LuRh3B2 (P6/mmm) (DFT-r2SCAN optimised crystal structure) was studied in r2SCAN with spin–orbit coupling + Boltzmann transport with a constant mean free path (remark: not checked against measurements), where its transverse orbital magnetoresistance Δρ/ρ at Bλ = 100 T nm (averaged over three axes) equals 1.4 %, its transverse orbital magnetoresistance Δρ/ρ at Bλ = 1000 T nm (averaged over three axes) equals 47 %, its ordinary (orbital) longitudinal magnetoresistance averaged over three axes at a field–mean-free-path product of 100 T nm equals 0.66 % and its ordinary (orbital) longitudinal magnetoresistance averaged over three axes at a field–mean-free-path product of 1000 T nm equals 15 %. Within r2SCAN with spin–orbit coupling + Boltzmann transport with a constant mean free path, L12 ScRh3 (DFT-r2SCAN optimised crystal structure) (remark: not checked against measurements) is found to have a transverse orbital magnetoresistance Δρ/ρ at Bλ = 100 T nm (averaged over three axes) of 0.70 %, a transverse orbital magnetoresistance Δρ/ρ at Bλ = 1000 T nm (averaged over three axes) of 32 %, an ordinary (orbital) longitudinal magnetoresistance averaged over three axes at a field–mean-free-path product of 100 T nm of 0.17 % and an ordinary (orbital) longitudinal magnetoresistance averaged over three axes at a field–mean-free-path product of 1000 T nm of 3.3 %. Heusler MgNi2In (DFT-r2SCAN optimised crystal structure) was studied in r2SCAN with spin–orbit coupling + Boltzmann transport with a constant mean free path (remark: not checked against measurements), where its transverse orbital magnetoresistance Δρ/ρ at Bλ = 100 T nm (averaged over three axes) equals 1.0 %, its transverse orbital magnetoresistance Δρ/ρ at Bλ = 1000 T nm (averaged over three axes) equals 24 %, its ordinary (orbital) longitudinal magnetoresistance averaged over three axes at a field–mean-free-path product of 100 T nm equals 0.15 % and its ordinary (orbital) longitudinal magnetoresistance averaged over three axes at a field–mean-free-path product of 1000 T nm equals 4.3 %. MgGa2 (P63/mmc) (r2SCAN structure) was studied in LAK + Boltzmann transport with a constant mean free path (remark: not checked against measurements), where its transverse orbital magnetoresistance Δρ/ρ at Bλ = 100 T nm (averaged over three axes) equals 2.0 %, its transverse orbital magnetoresistance Δρ/ρ at Bλ = 1000 T nm (averaged over three axes) equals 57 %, its ordinary (orbital) longitudinal magnetoresistance averaged over three axes at a field–mean-free-path product of 100 T nm equals 0.61 % and its ordinary (orbital) longitudinal magnetoresistance averaged over three axes at a field–mean-free-path product of 1000 T nm equals 11 %.